formula; case; functional; remark; e²qQ/h (⁹¹Zr) [MHz]
monoclinic zirconia; S dopant on an O site, charge -1, spin 1/2, on the O site with 3 Zr at a mean 2.09 Å, about C1 symmetry, nucleus: Zr with 7 O at 2.07 to 2.28 Å, 3.17 Å from the atom with the most spin; DD-PBE0 on HSE06 geometries; not checked against measurements; -9.61